{"compound": "gas-phase ion-pair formation e⁻ + InHMeCl → InHMe⁺ + Cl⁻ + e⁻", "method": "CCSD(T)//ωB97X-D3(BJ)", "remark": "not checked against measurements", "E_th (thermochemical, 0 K) [eV]": 6.98}
{"compound": "the gas-phase ion-pair formation e⁻ + Nb(NEt2) → Nb⁻ + NEt2⁺ (rearranged) + e⁻", "method": "ωB97M-V//ωB97X-D3(BJ)", "remark": "not checked against measurements; an atom's spin-orbit lowering may be too small", "E_th (thermochemical, 0 K) [eV]": 7.68}
{"compound": "the gas-phase dissociative electron attachment e⁻ + VMe2 → VMe + CH3⁻", "method": "r²SCAN-D4//ωB97X-D3(BJ)", "remark": "not checked against measurements", "E_th (thermochemical, 0 K) [eV]": 2.41}
{"compound": "gas-phase dissociative ionization e⁻ + Ag(CNMe) → Ag + CNMe⁺ + 2 e⁻", "system": "CNMe: methyl isocyanide", "method": "B2GP-PLYP-D3(BJ)//ωB97X-D3(BJ)", "remark": "not checked against measurements", "E_th (thermochemical, 0 K) [eV]": 11.56}
{"compound": "electron-impact dissociative attachment of ZnH(SiH3) gas forming Zn(SiH3) and H⁻", "method": "ωB97M-V//ωB97X-D3(BJ)", "remark": "not checked against measurements", "E_th (thermochemical, 0 K) [eV]": 2.49}
{"compound": "gas-phase dissociative ionization e⁻ + MoMe(CO)3 → Mo(CO)3⁺ + CH3 + 2 e⁻", "method": "ωB97M-V//ωB97X-D3(BJ)", "remark": "not checked against measurements", "E_th (thermochemical, 0 K) [eV]": 9.47}
{"compound": "gas-phase dissociative ionization e⁻ + Zn(NMe2) → Zn⁺ + NMe2 + 2 e⁻", "method": "B2GP-PLYP-D3(BJ)//ωB97X-D3(BJ)", "remark": "not checked against measurements", "E_th (thermochemical, 0 K) [eV]": 9.72}
{"compound": "gas-phase dissociative ionization e⁻ + PdCp(allyl) → Pd(allyl) + Cp⁺ + 2 e⁻", "method": "r²SCAN-D4//ωB97X-D3(BJ)", "remark": "not checked against measurements", "E_th (thermochemical, 0 K) [eV]": 11.44}
{"compound": "the gas-phase dissociative electron attachment e⁻ + BMe2(NSi2H6) → BMe2 + NSi2H6⁻", "method": "CCSD(T)//ωB97X-D3(BJ)", "remark": "not checked against measurements", "E_th (thermochemical, 0 K) [eV]": 2.79}
{"compound": "electron-impact dissociative attachment of VF4 gas forming VF3 and F⁻", "method": "PBE0-D3(BJ)//ωB97X-D3(BJ)", "remark": "not checked against measurements; a structure keeps a stray imaginary mode", "E_th (thermochemical, 0 K) [eV]": 1.33}
{"compound": "gas-phase dissociative electron attachment e⁻ + IrCp(chd) → Ir(chd) + Cp⁻", "system": "chd: 1,3-cyclohexadiene", "method": "B2GP-PLYP-D3(BJ)//ωB97X-D3(BJ)", "remark": "not checked against measurements", "E_th (thermochemical, 0 K) [eV]": 3.87}
{"compound": "gas-phase dissociative electron attachment e⁻ + WCp(CO)2(NO) → WCp(CO)(NO)⁻ + CO", "method": "PBE0-D3(BJ)//ωB97X-D3(BJ)", "remark": "not checked against measurements", "E_th (thermochemical, 0 K) [eV]": 1.21}
{"compound": "electron-impact dissociative attachment of ZrOF gas forming ZrF and O⁻", "method": "PBE0-D3(BJ)//ωB97X-D3(BJ)", "remark": "not checked against measurements; a ground state's spin is unsure", "E_th (thermochemical, 0 K) [eV]": 6.38}
{"compound": "electron-impact dissociative attachment of TiOBr2 gas forming TiBr2 and O⁻", "method": "B2GP-PLYP-D3(BJ)//ωB97X-D3(BJ)", "remark": "not checked against measurements", "E_th (thermochemical, 0 K) [eV]": 5.47}
{"compound": "electron-impact ion-pair formation from gas-phase C2HCl3 producing CCl2⁻ and CHCl⁺", "system": "parent molecule: trichloroethylene", "method": "PBE0-D3(BJ)//ωB97X-D3(BJ)", "remark": "not checked against measurements", "E_th (thermochemical, 0 K) [eV]": 13.32}
{"compound": "gas-phase dissociative ionization e⁻ + SiBr(OMe)2 → Si(OMe)2 + Br⁺ + 2 e⁻", "method": "PBE0-D3(BJ)//ωB97X-D3(BJ)", "remark": "not checked against measurements", "E_th (thermochemical, 0 K) [eV]": 13.99}